DFT results

crystal & space group & functional & direct absorption at 589 nm [per μm] & efficiency of an ideal solar cell 0.5 μm thick by direct absorption [%] \\
\hline
Rb2AgIrCl6 & Fm-3m & r2SCAN+rVV10 shifted to the HSE06 gap & 0.00 & 2.9 \\
BaSrSi & F-43m & r2SCAN shifted to the HSE06 gap & 25 & 16.8 \\
HgZn3S4 & P-43m & r2SCAN shifted to the HSE06 gap & 0.00 & 14.0 \\
Bi2Pt2O7 & Fd-3m & r2SCAN shifted to the HSE06 gap & 0.00 & 11.6 \\
cubic perovskite strontium manganite & - & r2SCAN+U shifted to the HSE06 gap & 0.050 & 12.8 \\
Gd2Pd2O7 pyrochlore & - & r2SCAN shifted to the HSE06 gap & 0.00 & 3.9 \\
full-Heusler Na2TlSb & - & r2SCAN shifted to the HSE06 gap with spin–orbit coupling & 95 & 5.9 \\
Cs2LiEuBr6 & Fm-3m, no. 225 & r2SCAN+rVV10 shifted to the HSE06 gap & 11 & 31.5 \\
Cs2TcBr6 & Fm-3m & r2SCAN+rVV10 shifted to the HSE06 gap & 0.00 & 5.0 \\
rubidium auride & Pm-3m, no. 221 & r2SCAN shifted to the HSE06 gap with spin–orbit coupling & 12 & 1.3 \\
Ba2PbUO6 & Fm-3m, no. 225 & r2SCAN shifted to the HSE06 gap & 0.00 & 0.8 \\
Ra2YRuO6 & Fm-3m, no. 225 & r2SCAN shifted to the HSE06 gap & 0.00 & 7.4 \\
AgBi5Se8 & F-43m, no. 216 & r2SCAN shifted to the HSE06 gap with spin–orbit coupling & 31 & 29.2 \\
K2TlNpO6 & Fm-3m, no. 225 & r2SCAN shifted to the HSE06 gap & 0.00 & 1.2 \\
LiAg3HfS4 & P-43m & r2SCAN shifted to the HSE06 gap & 0.00 & 4.6 \\
SrCaAgSb & F-43m, no. 216 & r2SCAN+rVV10 shifted to the HSE06 gap & 33 & 1.3 \\
Ga3AlSb4 & P-43m & r2SCAN+rVV10 shifted to the HSE06 gap & 7.4 & 28.8 \\
Cs2AgAmCl6 & Fm-3m, no. 225 & r2SCAN+rVV10 shifted to the HSE06 gap & 0.00 & 9.8 \\
FeBe4Si & F-43m, no. 216 & r2SCAN shifted to the HSE06 gap & 32 & 27.8 \\
Fr2MnCl6 & Fm-3m, no. 225 & r2SCAN+U+rVV10 shifted to the HSE06 gap & 0.00 & 11.2 \\
MgZrRhIn & F-43m, no. 216 & r2SCAN shifted to the HSE06 gap & 61 & 10.3 \\
GaMo4Te4S4 & F-43m, no. 216 & r2SCAN shifted to the HSE06 gap & 4.3 & 19.7 \\
rock-salt AgBr & Fm-3m & r2SCAN shifted to the HSE06 gap & 0.00 & 0.2 \\
Cs2SnI6 & Fm-3m & r2SCAN+rVV10 shifted to the HSE06 gap & 7.4 & 16.5 \\
LiAc2CoO6 & I4/mmm & r2SCAN+U shifted to the HSE06 gap & 3.2 & 17.6 \\
Ca2AuAs & Fm-3m & r2SCAN shifted to the HSE06 gap with spin–orbit coupling & 64 & 0.1 \\
Na3AcO3 & Pm-3m, no. 221 & r2SCAN shifted to the HSE06 gap & 1.6 & 21.9 \\
half-Heusler TbNiSb & F-43m, no. 216 & r2SCAN shifted to the HSE06 gap & 46 & 4.9 \\
Cs2FeCr(CN)6 & Fm-3m & r2SCAN shifted to the HSE06 gap & 4.7 & 10.0 \\
Cs2HgMnCl6 & Fm-3m, no. 225 & r2SCAN+U+rVV10 shifted to the HSE06 gap & 0.13 & 6.5 \\
SrCaSi & F-43m, no. 216 & r2SCAN shifted to the HSE06 gap & 11 & 29.8 \\
ThCoSb & F-43m, no. 216 & r2SCAN shifted to the HSE06 gap with spin–orbit coupling & 55 & 17.8 \\